Calculated properties

- HfZrGe2 in Pm: TM (remark: doubtful: it includes the strain energy of another functional's geometry) energy of mixing from ZrGe and HfGe in the Cmcm structure 1.486 meV/atom